With DFT (LDA), we obtain for perovskite SrTiO3 with 4 Ca for Sr in 8 formula units (one quasi-random cell, (001) film at +3% biaxial strain, space group Pm) (remark: not checked against measurements; for one orientation of the dopants) an average in-plane stress σ<sub>avg</sub> (> 0 for tension) of 5.9 GPa.